DFT results

Sr3CaHf4O12 (Pm) was studied in r²SCAN, where its Hf 5d orbital occupancy per atom equals 1.8, its hafnium 5d band centre (filled states only, valence band top at zero) equals -2.65 eV, its O 2p orbital occupancy per atom equals 5.1 and its oxygen 2p band centre (filled states only, valence band top at zero) equals -1.60 eV.